Relaxed structures from a DFT study of an ordered monolayer of the amine C8H19N (R-NH2 → RNH2*, R = octyl) on bare rutile GeO2(110)

They can include metastable forms, forms that only their symmetry keeps from distorting, and reference structures, such as a clean host or a free molecule. Many lattices were held, and may come from another functional. Learned potentials proposed many of the starting structures, and made any amorphous part.

A slab (16 C, 24 Ge, 38 H, 2 N and 48 O atoms), relaxed in rev-vdW-DF2 with the first 36 atoms held:
128
Lattice="6.9763 5.0413 0 -3.643 5.0413 0 0 0 42" pbc="T T F"
O 0.502 4.201 1
O 2.828 5.882 1
O 5.153 7.562 1
Ge -0.66 3.361 2.066
Ge 1.665 5.041 2.066
Ge 3.99 6.722 2.066
O 0.484 1.776 2.162
O 2.809 3.457 2.162
O -1.805 4.944 2.163
O 5.135 5.137 2.162
O 0.52 6.625 2.163
O 2.846 8.305 2.163
Ge 2.324 1.68 2.459
Ge 4.649 3.361 2.459
Ge 6.975 5.041 2.459
O 0.502 4.2 3.44
O 2.827 5.881 3.44
O 5.153 7.561 3.44
O 2.323 1.68 4.256
O 4.649 3.361 4.256
O 6.974 5.041 4.256
Ge 0.502 4.2 5.282
Ge 2.827 5.881 5.282
Ge 5.152 7.561 5.282
O 0.053 2.372 5.391
O 2.378 4.053 5.391
O -1.375 4.349 5.39
O 4.704 5.733 5.391
O 0.95 6.029 5.39
O 3.276 7.71 5.39
Ge 1.161 0.84 5.512
Ge 3.486 2.52 5.512
Ge 5.811 4.201 5.512
O 2.323 1.68 6.677
O 4.649 3.36 6.677
O 6.974 5.041 6.677
O -1.808 2.539 7.296
O 0.477 4.191 7.294
O 2.824 5.887 7.258
Ge 1.645 5.029 8.44
Ge 4.006 6.739 8.446
O 0.449 1.824 8.584
Ge -0.666 3.361 8.551
O 2.771 3.503 8.559
O -1.779 4.902 8.598
O 5.1 5.189 8.556
O 0.55 6.579 8.577
O 2.878 8.264 8.573
Ge 2.32 1.683 8.673
Ge 4.645 3.365 8.658
Ge 6.969 5.046 8.673
O 2.833 5.877 9.65
O 0.513 4.206 9.778
O 5.14 7.547 9.789
O 4.635 3.385 10.532
O 2.316 1.699 10.554
O 6.945 5.058 10.554
Ge 2.821 5.888 11.422
O 2.393 4.12 11.732
Ge 0.511 4.226 11.685
O 1.003 6.038 11.746
Ge 5.131 7.571 11.712
O 3.243 7.66 11.729
O 0.01 2.401 11.837
O -1.356 4.342 11.787
O 4.629 5.755 11.837
Ge 1.153 0.847 11.861
Ge 3.489 2.538 11.879
Ge 5.787 4.201 11.875
O 2.303 1.712 13.035
O 4.645 3.36 13.041
O 3.35 10.04 13.026
N 0.693 4.188 13.75
N 4.767 7.637 13.847
H 1.055 3.222 13.868
H 3.898 7.095 13.905
H -2.53 3.581 13.952
H -0.257 4.257 14.128
H 2.584 5.017 14.092
H 1.199 6.147 14.343
H -0.308 1.858 14.386
C 1.566 5.122 14.507
H 5.001 5.115 14.838
C -1.256 2.106 14.885
H -1.079 2.907 15.627
C 5.255 5.882 15.593
H 1.779 2.589 15.709
H 3.302 3.433 15.946
H -3.344 5.205 15.859
C 1.584 4.75 15.988
H 4.348 6.09 16.195
C 2.25 3.405 16.29
H 0.547 4.757 16.377
C 6.379 5.361 16.492
H 2.111 5.551 16.538
H 2.175 8.314 16.499
H -0.322 1.101 17.23
C 2.413 9.107 17.235
H -1.214 5.963 17.545
H 4.471 8.504 17.516
C 2.186 3.056 17.776
H 5.142 4.205 17.846
H 0.299 6.844 17.801
H 1.127 3.004 18.095
C -0.756 6.788 18.126
C 3.564 8.657 18.137
H 3.008 6.564 18.249
H 2.634 3.879 18.365
H -3.161 4.436 18.838
C 3.287 7.385 18.939
H 5.355 6.79 19.134
H -0.521 4.322 19.365
H 0.974 5.228 19.605
C -0.805 6.447 19.616
H 2.405 7.546 19.591
C 4.477 6.94 19.792
H 1.782 1.334 19.946
H 3.975 4.818 19.922
C -0.072 5.147 19.95
H -0.361 7.279 20.198
H 4.752 7.758 20.483
C 4.21 5.664 20.59
H 5.083 5.377 21.197
H 3.354 5.793 21.273
C -0.094 4.797 21.435
H 0.434 3.852 21.637
H -1.127 4.69 21.806
H 0.39 5.585 22.035

A slab (16 C, 24 Ge, 38 H, 2 N and 48 O atoms), relaxed in rev-vdW-DF2 with the first 36 atoms held:
128
Lattice="-8.2938 1.6804 0 1.3176 -6.7217 0 0 0 42" pbc="T T F"
O -0.506 -4.201 1
O -6.474 -0.84 1
O -4.149 0.84 1
Ge -1.668 -5.041 2.066
Ge 0.657 -3.361 2.066
Ge -5.311 0 2.066
O -5.138 -5.138 2.163
O -2.813 -3.458 2.163
O -6.492 -3.265 2.162
O -0.488 -1.777 2.163
O -4.167 -1.585 2.162
O -1.841 0.096 2.162
Ge -4.652 -3.361 2.459
Ge -2.327 -1.681 2.459
Ge -0.002 0 2.459
O -0.506 -4.202 3.44
O -6.474 -0.841 3.44
O -4.149 0.84 3.44
O -4.653 -3.361 4.256
O -2.328 -1.681 4.256
O -0.002 0 4.256
Ge -0.506 -4.202 5.282
Ge -6.475 -0.841 5.282
Ge -4.149 0.84 5.282
O -0.955 -6.03 5.391
O -2.383 -4.053 5.39
O -6.923 -2.669 5.391
O -0.058 -2.373 5.39
O -4.598 -0.989 5.391
O -6.026 0.988 5.39
Ge -5.816 -4.201 5.512
Ge -3.49 -2.521 5.512
Ge -1.165 -0.841 5.512
O -4.653 -3.361 6.677
O -2.328 -1.681 6.677
O -0.002 -0.001 6.677
O -0.52 -4.183 7.261
O -6.468 -0.806 7.297
O -4.183 0.844 7.299
Ge -1.695 -5.046 8.449
Ge -7.624 -1.657 8.445
O -6.53 -3.208 8.539
O -1.883 0.152 8.538
O -5.115 -5.171 8.613
O -2.787 -3.494 8.6
O -0.461 -1.812 8.597
O -4.208 -1.53 8.554
Ge -5.319 0.008 8.56
Ge 1.306 -6.707 8.66
Ge -4.663 -3.346 8.672
Ge -2.341 -1.663 8.66
O -0.486 -4.218 9.656
O -2.814 -5.882 9.793
O -6.477 -0.868 9.792
O 1.265 -6.656 10.539
O -2.388 -1.598 10.534
O -4.704 -3.289 10.551
Ge -0.525 -4.167 11.425
Ge -2.843 -5.83 11.72
O -2.337 -4.005 11.703
O -0.097 -2.387 11.687
Ge -6.507 -0.808 11.717
O -6.043 0.993 11.723
O -0.968 -5.93 11.806
Ge -5.841 -4.178 11.858
O -7.014 -2.619 11.891
Ge -3.509 -2.475 11.872
O -4.659 -0.926 11.915
Ge -1.206 -0.801 11.855
O -4.627 -3.404 13.012
O -2.338 -1.649 13.02
O -0.01 -0.009 13.021
N -2.96 -5.54 13.773
H -3.65 -4.747 13.768
H -7.579 0.276 13.807
H 0.475 -3.034 13.853
N -7.084 -0.644 13.924
H -0.891 -5.085 13.971
H -4.736 0.338 14.13
C -1.769 -5.227 14.62
H -4.711 -1.853 14.898
H -2.765 -0.584 14.966
H -6.125 -2.857 15.095
H -1.961 -4.282 15.157
C -6.535 -0.755 15.303
C -5.628 -1.958 15.502
H 0.663 -6.185 15.638
H -6.016 0.185 15.561
C -2.804 0.341 15.572
H -7.391 -0.819 16.004
H -3.644 0.248 16.287
C -0.179 -6.264 16.352
H -3.321 -3.017 16.612
H -1.268 -1.67 16.605
H -4.616 -4.218 16.709
H -0.172 -5.343 16.97
C -5.277 -2.178 16.972
C -4.24 -3.283 17.169
C -1.309 -0.768 17.249
H -4.889 -1.239 17.414
H -6.193 -2.425 17.543
H -7.459 1.054 17.542
H -2.211 -0.892 17.879
C -0.08 -0.737 18.153
H -1.939 -4.392 18.291
H -3.245 -5.581 18.391
H 0.071 -2.884 18.365
C -3.897 -3.535 18.636
H 1.198 -6.563 18.803
C -2.866 -4.642 18.843
C 0.031 -1.991 19.022
H -3.521 -2.597 19.089
H -4.82 -3.79 19.19
H -6.132 -0.19 19.35
H -0.893 -2.1 19.622
H -0.627 -5.896 19.966
C -7.051 -0.319 19.952
H -6.863 -2.484 20.127
H -3.327 -0.28 20.15
C -2.529 -4.89 20.314
C -1.567 -6.06 20.517
H -7.103 0.559 20.623
H -2.095 -3.969 20.745
C -6.941 -1.597 20.78
H -3.464 -5.077 20.874
H 0.466 -3.415 21.42
H -6.054 -1.585 21.432
H -2.629 0.52 21.578

A slab (8 C, 16 Ge, 19 H, 1 N and 32 O atoms), relaxed in rev-vdW-DF2 with the first 24 atoms held:
76
Lattice="-5.9684 3.3609 0 -4.6508 -3.3609 0 0 0 42" pbc="T T F"
O -6.474 -0.84 1
O -4.149 0.84 1
Ge -5.311 0 2.066
Ge -2.986 1.681 2.066
O -4.167 -1.585 2.162
O -8.781 -0.097 2.163
O -1.841 0.096 2.162
O -6.456 1.584 2.163
Ge -2.327 -1.681 2.459
Ge -0.002 0 2.459
O -6.474 -0.841 3.44
O -4.149 0.84 3.44
O -2.328 -1.681 4.256
O -0.002 0 4.256
Ge -6.475 -0.841 5.282
Ge -4.149 0.84 5.282
O -4.598 -0.989 5.391
O -8.351 -0.693 5.39
O -2.272 0.692 5.391
O -6.026 0.988 5.39
Ge -3.49 -2.521 5.512
Ge -1.165 -0.841 5.512
O -2.328 -1.681 6.677
O -0.002 -0.001 6.677
O -6.465 -0.854 7.283
O -4.139 0.826 7.281
Ge -7.618 -1.678 8.475
Ge -5.32 -0.018 8.476
O -4.195 -1.547 8.595
O -8.743 -0.151 8.554
O -1.869 0.134 8.596
O -6.417 1.529 8.554
Ge -8.286 1.665 8.67
Ge -5.963 3.35 8.672
O -4.158 0.854 9.69
O -6.48 -0.835 9.789
O -8.251 1.616 10.544
O -5.942 3.319 10.554
Ge -4.135 0.818 11.468
O -4.564 -0.959 11.738
Ge -6.45 -0.864 11.747
O -2.314 0.671 11.753
O -8.343 -0.785 11.869
Ge -9.438 0.814 11.887
O -5.945 0.95 11.859
Ge -7.121 2.494 11.877
O -4.692 -3.315 13.036
O -8.27 1.643 13.024
N -6.365 -1.109 13.806
H -5.697 -1.912 13.882
H -7.296 -1.474 14.038
H -4.019 0.173 13.968
H -6.546 0.915 14.337
C -6.049 0.019 14.732
C -4.554 0.234 14.935
H -1.844 -0.536 15.274
H -4.423 1.264 15.32
H -3.945 -1.779 15.473
H -6.508 -0.212 15.71
C -3.898 -0.758 15.896
C -2.44 -0.41 16.197
H -2.369 0.659 16.484
H -5.763 2.393 16.689
H -4.476 -0.771 16.841
H -7.89 1.032 17.041
C -1.843 -1.26 17.317
C -6.355 2.446 17.624
H -0.322 0.14 17.957
H -3.653 1.79 18.038
H -2.45 -1.139 18.235
H -5.81 0.488 18.359
C -5.722 1.542 18.683
C -4.257 1.878 18.957
H -8.799 -0.449 19.324
H -6.304 1.618 19.62
H -3.817 1.206 19.711

A slab (8 C, 16 Ge, 19 H, 1 N and 32 O atoms), relaxed in rev-vdW-DF2 with the first 24 atoms held:
76
Lattice="4.6508 3.3609 0 -3.643 5.0413 0 0 0 42" pbc="T T F"
O 0.502 4.201 1
O 2.828 5.882 1
Ge -0.661 3.361 2.066
Ge 1.665 5.041 2.066
O 0.484 1.776 2.162
O 2.809 3.457 2.162
O -1.805 4.944 2.163
O 0.52 6.625 2.163
Ge 2.324 1.68 2.459
Ge 4.649 3.361 2.459
O 0.502 4.2 3.44
O 2.827 5.881 3.44
O 2.323 1.68 4.256
O 4.649 3.361 4.256
Ge 0.501 4.2 5.282
Ge 2.827 5.881 5.282
O 0.053 2.372 5.391
O 2.378 4.053 5.391
O -1.375 4.349 5.39
O 0.95 6.029 5.39
Ge 1.161 0.84 5.512
Ge 3.486 2.52 5.512
O 2.323 1.68 6.677
O 4.649 3.36 6.677
O 0.507 4.192 7.282
O 2.834 5.872 7.282
Ge -0.673 3.346 8.477
Ge 1.681 5.047 8.474
O 0.452 1.817 8.592
O 2.779 3.499 8.59
O -1.774 4.891 8.56
O 0.559 6.576 8.558
Ge -1.314 6.713 8.662
Ge 1.009 8.394 8.681
O 0.493 4.215 9.692
O 2.821 5.883 9.786
O -1.289 6.679 10.536
O 1.026 8.364 10.561
Ge 0.508 4.192 11.471
O 0.08 2.411 11.746
Ge -1.801 2.499 11.742
O 2.33 4.04 11.771
O -1.312 4.311 11.834
Ge -2.465 5.871 11.875
O 0.963 5.953 11.86
Ge -0.158 7.531 11.89
O 4.63 3.384 13.029
O -1.321 6.705 13.032
N 2.932 5.652 13.814
H 3.554 4.817 13.903
H 0.779 3.35 14.06
H 1.983 5.351 14.064
H -1.639 4.356 14.258
C -1.303 3.415 14.713
C 0.195 3.427 14.997
H 2.73 2.225 15.358
H 0.447 1.322 15.472
H 0.426 4.406 15.459
H -1.846 3.3 15.667
C 0.655 2.307 15.933
C 2.141 2.382 16.28
H 2.383 3.4 16.649
H 0.967 6.242 16.743
H 0.056 2.356 16.864
H -1.39 5.386 16.998
C -1.101 6.399 17.342
C 0.39 6.411 17.675
H 0.683 7.419 18.029
H 2.882 5.157 18.122
H 1.961 1.538 18.268
H 0.496 4.362 18.357
C 0.794 5.366 18.716
C 2.29 5.377 19.026
H -2.04 3.004 19.399
H 0.219 5.54 19.644
H 2.556 4.627 19.787

A slab (8 C, 16 Ge, 19 H, 1 N and 32 O atoms), relaxed in rev-vdW-DF2 with the first 24 atoms held:
76
Lattice="-5.9684 3.3609 0 -4.6508 -3.3609 0 0 0 42" pbc="T T F"
O -6.474 -0.84 1
O -4.149 0.84 1
Ge -5.311 0 2.066
Ge -2.986 1.681 2.066
O -4.167 -1.585 2.162
O -8.781 -0.097 2.163
O -1.841 0.096 2.162
O -6.456 1.584 2.163
Ge -2.327 -1.681 2.459
Ge -0.002 0 2.459
O -6.474 -0.841 3.44
O -4.149 0.84 3.44
O -2.328 -1.681 4.256
O -0.002 0 4.256
Ge -6.475 -0.841 5.282
Ge -4.149 0.84 5.282
O -4.598 -0.989 5.391
O -8.351 -0.693 5.39
O -2.272 0.692 5.391
O -6.026 0.988 5.39
Ge -3.49 -2.521 5.512
Ge -1.165 -0.841 5.512
O -2.328 -1.681 6.677
O -0.002 -0.001 6.677
O -6.47 -0.847 7.279
O -4.144 0.832 7.283
Ge -5.296 0.005 8.473
Ge -2.997 1.666 8.475
O -4.198 -1.543 8.584
O -8.746 -0.149 8.565
O -1.872 0.138 8.585
O -6.419 1.533 8.564
Ge -8.293 1.675 8.672
Ge -5.965 3.352 8.672
O -6.478 -0.833 9.688
O -4.151 0.84 9.79
O -8.288 1.664 10.546
O -5.947 3.324 10.551
Ge -6.469 -0.845 11.465
Ge -4.126 0.826 11.744
O -4.656 -0.997 11.794
O -8.279 -0.714 11.83
O -2.249 0.739 11.764
O -6.026 0.912 11.841
Ge -9.456 0.822 11.885
Ge -7.13 2.507 11.887
O -2.379 -1.623 13.022
O -5.938 3.301 13.037
N -4.189 0.774 13.83
H -4.403 -0.217 14.003
H -5.028 1.342 14.033
H -2.113 1.038 14.164
H -7.94 -0.031 14.339
C -3.053 1.198 14.714
C -7.865 -0.725 15.194
H -3.6 -1.897 15.486
H -3.029 0.509 15.576
H -6.942 -0.451 15.739
H -5.336 2.421 15.661
C -9.068 -0.524 16.121
C -3.378 -2.417 16.438
H -8.432 1.419 16.844
H -5.041 -0.211 16.854
H -5.444 -2.705 17.002
H -4.259 2.275 17.061
C -4.531 -2.238 17.424
C -4.827 -0.783 17.779
H -3.921 -0.319 18.218
H -6.553 1.409 18.178
H -6.897 -1.099 18.309
H -4.308 -2.797 18.353
C -6 -0.622 18.749
C -6.307 0.836 19.086
H -5.438 1.325 19.558
H -5.782 -1.184 19.675
H -7.158 0.924 19.779
